Simulation summary

Formula & Symmetry & Case & Theory & Remark & Result \\
\hline
interstitial O2 molecule in InGaZnO4 (amorphous, 270 K/ps cooling) & - & site next to a void, relaxing at q = 0 to triplet O2 with no O–metal bonds & DD-PBE0 & a learned potential made the glass; not checked against measurements, and a related check on crystals missed; one site in one model & correlation energy U 0.75 eV \\
gaseous Mo(SiMe3)F5⁻ & - & doublet, in loosely held pieces, anion of: pentafluoro(trimethylsilyl)molybdenum & ωB97X-D3(BJ) & lacks the spin-orbit correction & q_Hirshfeld(Mo) 0.50 e; minimum Hirshfeld atomic charge q(F) -0.37 e; highest net charge on an individual fluorine atom from Hirshfeld population analysis -0.24 e; Hirshfeld Nα − Nβ for the Mo atom 0.87; lowest spin population on an individual fluorine atom from Hirshfeld analysis 0.00; maximum Hirshfeld spin population on a single F atom 0.07 \\
clean Si0.75Ge0.25(001)-(2×1) with ain-plane = a_Si (ε = −1.0%) & - & reaction SiH3CH3(g) → SiH2CH3* + H* (dissociative adsorption; SiH2CH3 goes to the Ge atom and H to the Si atom) at the two atoms of one dimer (bare Si and bare Ge), 2.36 nm² supercell & transition-state theory on r2SCAN+rVV10 & this method missed its lab check on barriers; one random arrangement of the alloy & log10(k/s⁻¹) from the adsorbed state at 800 °C 10.4; log10(k/s⁻¹) from the adsorbed state at 1000 °C 10.8 \\
adlayer of dmap on Al/Ni-terminated NiAl(110) & - & 0.94 nm² cell, dmap: 1-dimethylamino-2-propoxide & rev-vdW-DF2 & - & work function at a coverage of 4.3 per nm² 3.69 eV; mean Bader charge per adsorbate at 4.3 per nm² -0.86 e \\
Si3N4 & No. 176 & β-Si3N4 type, pure shear stress on the (0001) plane in the [-12-10] direction & RPBE & - & shear component of the Cauchy stress at an imposed shear strain of 21% 20.0 GPa; shear component of the Cauchy stress at an imposed shear strain of 24.5% 23.3 GPa; shear component of the Cauchy stress at an imposed shear strain of 26.2% 24.8 GPa; shear component of the Cauchy stress at an imposed shear strain of 28% 26.0 GPa \\
*SiI2N(CH3)2 → *SiIN(CH3)2 + *I on TaSi2(10-12) (Si-terminated) & - & - & harmonic transition-state theory on rev-vdW-DF2 & this method missed its lab check on barriers; the surface itself rearranges & log10 kb (s⁻¹ per site, unit coverages) at 300 °C 3.8 \\
clean Si(001)-2×1 & - & reaction AsH3(g) → AsH2* + H* (dissociative adsorption) at facing atoms of two dimer rows (bare Si and bare Si), 2.36 nm² cell & transition-state theory on RPBE//r2SCAN+rVV10 & r2SCAN+rVV10 missed its lab check on barriers; a state with two lone dangling bonds may have a lower, spin-polarized form & log10(k/s⁻¹) from the adsorbed state at 400 °C 11.9; log10(k/s⁻¹) from the adsorbed state at 600 °C 12.0; log10(k/s⁻¹) from the adsorbed state at 800 °C 12.1; log10(k/s⁻¹) from the adsorbed state at 1000 °C 12.2 \\
gas-phase dissociative electron attachment e⁻ + Hacac → CH3CCHC(O)CH3 + OH⁻ & - & parent molecule: acetylacetone (enol) & r2SCAN-D4//ωB97X-D3(BJ) & not checked against measurements & minimum energy thermochemically required for the reaction at 0 K 3.40 eV \\
non-crystalline In–Ga–Zn oxide with [In]:[Ga]:[Zn] = 1:4:1 & - & O atom (bonded to 1 In and 2 Ga at 1.84 to 2.07 Å), defect-free, melt-quenched sample 1 & LAK on r2SCAN geometries & such values missed their lab check; a learned potential made the glass & NQCC C_Q for ¹⁷O 4.53 MHz \\
gaseous SnCl3(NSi2H6) & - & NSi2H6: disilylamido & PBE0-D3(BJ) & - & distance from the central Sn to the ligand Cl atom 2.299 Å; distance from the central Sn to the ligand N atom 1.993 Å; intrinsic atomic orbital charge on the central Sn 1.37 e; Q_Bader of the central Sn 2.11 e \\
gas-phase ion-pair formation e⁻ + CH2=C=O → CHCO⁺ + H⁻ + e⁻ & - & parent molecule: ketene & PBE0-D3(BJ)//ωB97X-D3(BJ) & not checked against measurements & minimum energy thermochemically required for the reaction at 0 K 13.66 eV \\
gaseous FeBr(CO) & - & name: bromo(carbonyl)iron & ωB97M-V//ωB97X-D3(BJ) & spin-contaminated & change in anion energy upon geometry optimization from the neutral structure -0.20 eV \\
the aqueous oxidation of the Si-Si bond of SiHF-Si on an edge of a ten-atom cage cut from silicon and capped with H, as on a (100) face (a cluster model of silicon) by peracetic acid & - & 3 further explicit waters, etchant at 1 mol/L, multistep oxidation & PBE0-D3(BJ)/SMD//B3LYP-D4 & this method missed its lab check; a structure keeps a stray imaginary mode & maximum Gibbs energy rise from the reactants or any minimum to a later transition state at 25 °C 60.5 kJ mol⁻¹; log₁₀(k_TST/s⁻¹) per bond (25 °C, [etchant] = 1 M) 2.2 \\
gas-phase reaction Al(OtBu)3 + H2O → Al(OH)(OtBu)2 + tBuOH & - & - & transition-state theory on r2SCAN-D4//PBE0-D3(BJ) & not checked against measurements; the saddle lies below the separated products; the reactants first form a complex; the barrier from the reactants' complex may be much higher; at the collision or kT/h limit & log10 of the pseudo-first-order rate coefficient (s⁻¹) at 400 °C under 100 Pa of the co-reactant 6.9 \\
HfZrO4 & No. 65 & titanium interstitial, using elemental reference phases for the atomic chemical potentials & rev-vdW-DF2 with HSE06 band edges & a lower state may be missing; an unsure finite-size correction; not checked against measurements & ΔHf (EF = E_VBM + Eg/2) -2.11 eV; stable charge state q at midgap EF 4 e \\
bare (0001)-oriented cobalt surface & - & Cl atom (bonded to Mo, and to 2 Co of the surface; one of 2 alike) of intact adsorbed MoCl5, at a coverage of 1.19/nm² & r2SCAN ΔSCF on r2SCAN+rVV10 geometries & its lab check passed, but had no case like this; at best metastable, as a reacted form is lower & Fermi-referenced Cl 2p3/2 XPS binding energy calibrated to a single measured peak 198.86 eV \\
Sc- and Nb-codoped o-HfO2 (Pca2₁), Sc at 3.12% and Nb at 3.12% of the cation sublattice & - & unstressed, disorder represented by a single Hf30ScNbO64 quasirandom cell & hybrid DFT (HSE06) & not checked against measurements & computed band-gap energy (counting any defect levels) 4.75 eV \\
monoclinic ZrO2 & No. 14 & pair made of fluorine at the oxygen position and chlorine at the oxygen position, lowest-energy configuration for each charge state & hybrid DFT (HSE06) & the supercell may bias an open shell's anisotropy; its two charges lie on unlike sites or axes; not checked against measurements & thermodynamic transition level ε(+2/+1) relative to the valence band maximum at a hydrostatic volumetric strain of -1.5% 4.735 eV; thermodynamic transition level ε(+2/+1) relative to the valence band maximum at a hydrostatic volumetric strain of +1.5% 4.711 eV; ε(+2/+1) − E_VBM at -2% biaxial (001) strain 4.766 eV; ε(+2/+1) − E_VBM at +2% biaxial (001) strain 4.713 eV; thermodynamic transition level ε(+2/+1) relative to the valence band maximum, uniaxial stress along [100] giving -1% strain 4.753 eV; thermodynamic transition level ε(+2/+1) relative to the valence band maximum, uniaxial stress along [100] giving +1% strain 4.675 eV \\
Al in place of one Si atom in the top plane of the Ru/Si-terminated CsCl-type RuSi(110) surface & - & - & r2SCAN+rVV10 on rescaled rev-vdW-DF2 geometries & the same calculation in rev-vdW-DF2 missed its lab check on pure metals & E_f(Al_Si) with respect to solid Al and Si -0.34 eV; E_seg (vs. equivalent site 4.2 Å deep, negative when this site is preferred) 0.25 eV \\
ionizing electron–(CF3)2CO collision producing CF3CO + CF3⁺ + 2e in the gas phase & - & parent molecule: hexafluoroacetone & B2GP-PLYP-D3(BJ)//ωB97X-D3(BJ) & this method's mean absolute error is over its lab check's limit & minimum energy thermochemically required for the reaction at 0 K 12.43 eV \\
single gas-phase pair of neutral Ga and Ru atoms & - & lowest-energy spin-unrestricted solution found & scalar-relativistic r2SCAN & - & net number of unpaired electrons at 0.3 Å 1; net number of unpaired electrons at 0.35 Å 3; net number of unpaired electrons at 0.4 Å 3; net number of unpaired electrons at 0.45 Å 3; net number of unpaired electrons at 0.5 Å 1; net number of unpaired electrons at 0.6 Å 1 \\
non-crystalline In–Ga–Zn oxide with [In]:[Ga]:[Zn] = 2:3:1 & - & Ga atom (bonded to 4 O; 3.76 Å from the defect) at interstitial H (charge -1; as H on metal; nearest metals Ga at 1.6 Å, In at 2.2 Å, Ga at 3.0 Å, Zn at 3.0 Å and Ga at 3.3 Å) & DFT (r2SCAN) & such values missed their lab check; a learned potential made the glass; usually not the lowest form at this charge; includes a lasting rearrangement of the glass & C_Q (e²qQ/h) of ⁷¹Ga -12.5 MHz; EFG asymmetry parameter η 0.66 \\
cleavage of the Si–C bond in Si(OH)F2-CH3, a molecular model of low-k organosilicate glass, by the HF2⁻ ion in water & - & 3 additional explicit water molecules, 1 M etchant, associative mechanism & ωB97M-V/C-PCM//B3LYP-D4 & this method missed its lab check & ΔG(separated reactants → reactant complex) at 25 °C 19.9 kJ mol⁻¹; relative Gibbs energy of TS1 (Si-F formation, 25 °C, separated reactants taken as zero) 31.5 kJ mol⁻¹; Gibbs free energy of the first intermediate (adduct) relative to the separated reactants at 25 °C 19.1 kJ mol⁻¹; free energy of the second transition state (Si–F bond formation and hydrogen transfer) with respect to the isolated reactants at 25 °C 74.6 kJ mol⁻¹; G(INT2, adduct) − G(separated reactants) at 25 °C 75.1 kJ mol⁻¹; Gibbs free energy change at 25 °C from the separated reactants to the third transition state (3 H transfers) 85.8 kJ mol⁻¹ \\
CuAl2 & No. 140 & random distribution of Al on the Cu sublattice, concentration 36% on the copper sublattice, 11.9 per 100 sites overall & DFT (PBEsol) & - & Fermi-level DOS per atom 0.29 states/(eV atom) \\